- Cu2WO4 in #2, Ca substitutional on Cu (site 1 of 5), substitution level 1/8: vdW-DF (remark: doubtful) net μ_spin per cell 0.001 μB, largest on-site spin moment 0.000 μB
- TaSnPtS6 in #8, 2D sheet, 2-layer slab: HSE06 hybrid DFT (remark: doubtful) WF 5.3 eV
- (100) SrAuCuGe2 surface in #119, slab thickness = 6.5 Å: DFT-LDA WF 3.8 eV
- Na3LiRu4O8 in #12: DFT (PBEsol) average volume per atom 9 Å3/atom
- (10-10) Sc3Pd2Ni surface in #164, slab thickness = 3.9 Å: HSE06 hybrid DFT WF 2.9 eV
- (10-11) YbHg2 surface in #191, slab thickness = 10.6 Å: HSE03 (remark: doubtful: it includes the strain energy of another functional's geometry) surface energy 0.6 J/m2
- (11-20) Fe2PtNi surface in #166, slab thickness = 7.8 Å: HSE12s theoretical E_gap 0.0 eV
- Sc2In2AlN5 in #166, neutral In vacancy defect, 40 atoms per supercell: HSE06 hybrid DFT (remark: doubtful) net μ_spin per cell 3 μB